First-principles data

GGA-PBEsol predicts that Sc2CoIn (110) in P4/mmm (6.7 Å thick) has a magnetization M of 0.0 μB/atom.
GGA-PBEsol gives YMnAu4 in P4/mmm a magnetization M of 0.7 μB/atom.
r²SCAN gives FeRhPd (110) in P4/nmm (7.6 Å thick) a magnetization M of 1.5 μB/atom.
HSE predicts that cerium gallate (001) in Pnma (5.4 Å thick) has a magnetization M of 0.2 μB/atom.
r²SCAN gives a (001) film of Pt6Ni2Al (about 8 Å thick (on the ordered crystal's own axes), with Ir for the outermost Pt) (remark: doubtful) a magnetization M of 0.4 μB/atom.
GGA-PBEsol gives a sheet of Ta2CrS5Se in Cm (1-layer-thick film) a magnetization M of 0.2 μB/atom.
HSE predicts that a (11-20)-oriented surface of potassium hexafluoroiridate(V) in R-3m (7.6 Å thick) has a magnetization M of 0.2 μB/atom.
HISS predicts that Zr6FeCo5 (010) in Cmmm (20.0 Å thick) has a magnetization M of 0.4 μB/atom.
r²SCAN predicts that KGdTe4 in P4/nbm has a magnetization M of 1.2 μB/atom.
HSE gives HoFe3BC in P63/mmc a magnetization M of 1.7 μB/atom.
mBEEF gives Ti6WCo5 in Immm a magnetization M of 0.3 μB/atom.
HSE gives fluorite neptunia (111) (12.3 Å thick) a magnetization M of 1.0 μB/atom.